Computed values

* amorphous InZnO_x (In/Zn = 5/1), O atom (bonded to 2 In and 2 Zn; 3.22 Å from the defect) at interstitial H (charge +1; as a hydroxyl; nearest metals Zn at 2.4 Å, In at 2.6 Å, Zn at 2.7 Å, In at 2.7 Å and In at 2.8 Å): LAK on r2SCAN geometries (remark: such values missed their lab check; a learned potential made the glass) quadrupole coupling C_Q of ¹⁷O 2.72 MHz
* AlN (aluminum nitride), pair made of a silicon dopant on an aluminum site and a missing aluminum atom, charge -1, spin 1/2, about C1 symmetry, nucleus: Al with 4 N at 1.86 to 1.89 Å, 1.88 Å from the atom with the most spin: hybrid DFT (HSE06) (remark: the isotropic part lacks core polarization) principal ²⁷Al hyperfine value (smallest in size) -23.2 MHz, principal ²⁷Al hyperfine value (middle in size) -27.0 MHz, principal ²⁷Al hyperfine value (largest in size) -27.5 MHz
* A-type lanthanum oxide, pair made of a silicon dopant on a lanthanum site and a missing oxygen atom, charge 0, spin 1/2, on the O site with 4 La at a mean 2.39 Å, about Cs symmetry, nucleus: Si with 3 O at 1.71 to 1.74 Å, part of the defect, 3.96 Å from the atom with the most spin: DD-PBE0 on HSE06 geometries (remark: this charge is never the stable one; the isotropic part lacks core polarization) isotropic ²⁹Si hyperfine coupling a -47.6 MHz, axial ²⁹Si hyperfine coupling b (A∥ = a + 2b) -2.18 MHz
* clean GaN(10-10) surface, O atom (in HO2; bonded to O, and to Ga of the surface) of reacted H2O2 (split into HO2 (on Ga) and H (on N)), surface coverage 1.01 nm⁻²: r2SCAN+rVV10 (remark: other products may be lower) bond length O-O 1.47 Å, bond length O-Ga (to the surface) 1.91 Å, height above the adsorbate-free surface's top heavy atom 1.7 Å
* HfZrO<sub>4</sub> (HZO) (space group Pc), pair made of a lanthanum dopant on a hafnium site and a tungsten dopant on a hafnium site, polar orthorhombic phase, Hf and Zr in alternate (001) planes, charge -2, spin 3/2, about C1 symmetry, nucleus: W with 6 O at 2.07 to 2.19 Å, part of the defect and with the most spin: hybrid DFT (HSE06) (remark: transition-metal guests' couplings missed their lab check; much of the isotropic part may be the PAW potential's error; the PAW potential made test molecules' isotropic parts too large; the orbital term is left out, and may be large; the isotropic part lacks core polarization; in a test radical the isotropic part was over 25% off the all-electron value) principal ¹⁸³W hyperfine value (smallest in size) -134 MHz, principal ¹⁸³W hyperfine value (middle in size) -138 MHz, principal ¹⁸³W hyperfine value (largest in size) -143 MHz
* Cu (copper) (space group Fm-3m), solute element Au at the (111)-oriented free surface, surface: vicinal (332) (unreconstructed), step: B (close-packed, triangular microfacet), terrace width: 11.7 Å, line density: 1 Au/7.6 Å of step, site: substitutional Au_Cu in the step edge: DFT (PBEsol) (remark: converged only to about 0.04 eV) change in the work function from the clean surface's 0.09 eV
* aqueous conversion of [Fe(C2H8N2)3]³⁺ (octahedral, doublet, ligand bound by 6 amine N) to [Fe(C2H8N2)2(C2H9N2)(OH)]³⁺ (octahedral, doublet, ligand bound by 5 amine N, protonated at amine N), balanced by liquid water; ligand, in any protonation state: ethylenediamine: LC-ωPBE-D3(BJ)/SMD//B3LYP-D4 with no outer waters (remark: not checked against measurements) standard Gibbs energy change at 25 °C 38.0 kJ/mol
* the aqueous cleavage of the Si-N bond of SiF3-N(SiH3)2 (a cluster model of silicon nitride) by HF2⁻, 6 further explicit waters, etchant at 1 mol/L, associative path: LC-ωPBE-D3(BJ)/SMD//B3LYP-D4 (remark: this method missed its lab check; the change with temperature is unreliable; rough, as its top isn't a saddle; ωB97M-V's Si-N barriers are far below those from measured etch rates) log10 of the Eyring rate per bond in s⁻¹ (80 °C, 1 mol/L of etchant) 5.6
* HCOO adsorbed on Ru(10-15) precovered with 1.2 dmbd per nm², 1.69 nm² cell, dmbd: 2,3-dimethylbutadiene: r2SCAN+rVV10//rev-vdW-DF2 (remark: the same calculation in rev-vdW-DF2 missed its lab check on clean surfaces) formation energy (against H2O(g), CH4(g) and H2(g)) 0.08 eV
* a single Re adatom on Au(111): transition-state theory on RPBE with r2SCAN+rVV10's prefactor (remark: the same calculation in r2SCAN+rVV10 missed its lab check on barriers) rate per path of hopping in the easiest direction (25 °C) 3.5e+10 s⁻¹, rate per path of hopping in the easiest direction (100 °C) 7.9e+10 s⁻¹
* layer of O atoms adsorbed on the (010) surface of ScSi terminated by Sc, axes c < a < b, 5.2 O atoms/nm²: rev-vdW-DF2 (remark: this method missed its lab check on pure metals) mean adsorption energy per O atom (O taken from gaseous H2O minus H2, negative if exothermic) -1.69 eV
* W (tungsten) (space group Im-3m), ordered alloy with lead at a site fraction x = 1/16 on the tungsten sublattice, W<sub>15</sub>Pb (Pm-3m), neutral cell, [100] uniaxial tension with lateral and shear stresses relaxed: DFT (r2SCAN) true tensile stress (at 1% tensile strain) 3.42 GPa, true tensile stress (at 2.5% tensile strain) 8.05 GPa, true tensile stress (at 5% tensile strain) 14.4 GPa, true tensile stress (at 7.5% tensile strain) 19.0 GPa, true tensile stress (at 10% tensile strain) 21.4 GPa, true tensile stress (at 12.5% tensile strain) 22.2 GPa
* amorphous SiO2 with 4.1 OH per nm², etch step (*O)3Si(OH) + HF(g) + NH3(g) → (*O)2SiF(OH) + *OH + NH3(g) (HF breaking the Si-O back bond, with NH3 as the proton's relay), at a site where one Si atom starts bonded to O at 1.59, O at 1.61, O at 1.64, O at 1.65 Å, 1.45 nm² cell: transition-state theory on HSE06-D3(BJ)//r2SCAN+rVV10 (remark: r2SCAN+rVV10 missed its lab check on barriers; one patch of a glass that a learned potential made; one site of one small amorphous model; the surface is metastable, as it has a lower form) log10 of the rate constant of crossing the barrier in s⁻¹ (from the adsorbed state, 25 °C) -3.4, log10 of the rate constant of crossing the barrier in s⁻¹ (from the adsorbed state, 250 °C) 3.4, log10 of the rate constant of crossing the barrier in s⁻¹ (from the adsorbed state, 600 °C) 7.0
* Ca-doped antipolar orthorhombic Pbca Hf<sub>0.25</sub>Zr<sub>0.75</sub>O<sub>2</sub> with 3.12% Ca on the cation sites and 1.56% charge-compensating O vacancies on the O sites, fully relaxed, single Zr<sub>24</sub>Hf<sub>7</sub>CaO<sub>63</sub> SQS: DFT (r2SCAN) (remark: not checked against measurements) energy relative to the polar Pca21 phase -10.3 meV per formula unit
* bixbyite indium oxide (space group Ia-3), rhenium dopant on an indium site, on In bonded to 6 O at 2.19 Å on average, magnetization 1 μB per cell at charge +3 and 2 μB per cell at charge +2: DFT (r2SCAN) mass-weighted displacement ΔQ between the charge states (+3/+2) 2.03 amu^½ Å, largest displacement of an atom between the charge states (+3/+2) 0.17 Å
* MeOH adsorbed on bare monoclinic ZrO2(001), non-dissociative adsorption, θ = 0.93 nm⁻²: rev-vdW-DF2//r2SCAN+rVV10 (remark: the surface is metastable, as it has a lower form; at best metastable, as a reacted form is lower in r2SCAN+rVV10) adsorption energy (negative if bound) -1.51 eV
* bulk crystalline W(C<sub>5</sub>H4tBu)2H<sub>2</sub>, hypothetical molecular crystal built by substitution into the Mo analogue's structure, P-1, 2 f.u. per primitive cell: PBE0-D4//rev-vdW-DF2 (remark: the same calculation in rev-vdW-DF2 missed its lab check on differences between like compounds) sublimation enthalpy at 298 K 100.7 kJ/mol
* 4H-silicon carbide, pair made of a phosphorus dopant on a silicon site and a scandium dopant on a silicon site, 4H polytype, charge +1, spin 1/2, on the quasi-cubic site of Si and the quasi-cubic site of Si, about C1 symmetry, nucleus: C with 3 Si at 1.86 to 1.88 Å and 1 Sc at 2.15 Å, with the most spin: r2SCAN on HSE06 geometries net spin on the atom (in its Voronoi cell) 0.479 electrons
* 2H-tungsten disulfide (space group P6<sub>3</sub>/mmc), pair made of a nitrogen dopant on a sulfur site and the hydrogen interstitial, 2H polytype, at the measured lattice, charge 0, C3v symmetry, local vibrational mode: the 3rd highest of 4: DFT (r2SCAN) share of the mode's kinetic energy (on the defect's N) 0.86, share of the mode's kinetic energy (on the defect's H) 0.06, angle of the motion from the c axis (for the defect's N) 0 degrees
* amorphous mixed oxide of indium, gallium and zinc in the atomic proportions 4:2:3, Ga atom (bonded to 4 O; 3.54 Å from the defect) at an O vacancy holding one H (charge -1; as H on metal; the missing O was bonded to 2 In and 2 Zn; nearest metals In at 1.7 Å, In at 2.1 Å, Zn at 2.3 Å, Zn at 2.3 Å and In at 3.2 Å): DFT (r2SCAN) (remark: not checked against measurements; a learned potential made the glass; metals trap two of the electrons, and in HSE06 such forms are almost never as stable as charge +1; without the cell's charged background, about 0.2 eV higher per unit of positive charge; with the core hole its sign may differ) initial-state Ga 1s binding-energy shift (relative to its element's mean in the defect-free film) 0.11 eV, initial-state Ga 1s binding-energy shift (relative to the same atom without the defect) 0.05 eV
* amorphous GaZnO_x (Ga/Zn = 1/2), O atom (bonded to 4 Zn; 3.63 Å from the defect) at interstitial H (charge -1; as a hydroxyl; nearest metals Ga at 2.4 Å, Ga at 2.6 Å, Zn at 2.6 Å, Zn at 2.8 Å and Zn at 3.0 Å): DFT (r2SCAN) (remark: such values missed their lab check; a learned potential made the glass; metals trap two of the electrons, and in HSE06 such forms are almost never as stable as charge +1) quadrupole coupling C_Q of ¹⁷O -1.43 MHz, field-gradient asymmetry η 0.59
* amorphous InGaO_x (In/Ga = 2/1), In atom (bonded to 6 O; 3.00 Å from the defect) at interstitial H (charge +1; as a hydroxyl; nearest metals In at 2.3 Å, In at 2.5 Å, In at 2.8 Å, In at 2.8 Å and In at 2.8 Å): HSE06 on r2SCAN geometries (remark: such values missed their lab check, which had only other elements; a learned potential made the glass) quadrupole coupling C_Q of ¹¹⁵In 200 MHz
* otherwise bare Ge(001)-(2×1), reaction Si2H5* → SiH2* + SiH3* (decomposition of an adsorbed fragment; the group's SiH3 moves to a surface Ge atom that is three or more bonds from its site, and its Si atom bonds to a surface Ge atom that is two bonds from its site) at the two atoms of one dimer (Ge-Si2H5 and Ge-H), 2.56 nm² surface cell: transition-state theory on r2SCAN+rVV10 (remark: this method missed its lab check on barriers; a higher saddle may lie on the way; a lower path may exist; a state with two lone dangling bonds may have a lower, spin-polarized form; other bonds change too; the reference surface relaxed to a lower form) log10 of the rate constant of crossing the barrier in s⁻¹ (300 °C) -6.3, log10 of the rate constant of crossing the barrier in s⁻¹ (400 °C) -3.5, log10 of the rate constant of crossing the barrier in s⁻¹ (500 °C) -1.5
* reaction Cu(dmap)2(g) + [Al(N(CH3)2)3]2(g) + 3 H2(g) → CuAl2(s) + Hdmap(g) + CH3N(CH3)CH2C(CH3)O(g) + 6 HN(CH3)2(g), Hdmap: 1-dimethylamino-2-propanol, dmap: 1-dimethylamino-2-propoxide: r2SCAN+rVV10//rev-vdW-DF2 (remark: this method missed its lab check, putting depositions too far uphill) electronic reaction energy 2.53 eV, reaction free energy with each gas at 1 bar (200 °C) -0.36 eV, reaction free energy with each gas at 1 bar (300 °C) -1.04 eV, reaction free energy with each gas at 1 bar (400 °C) -1.70 eV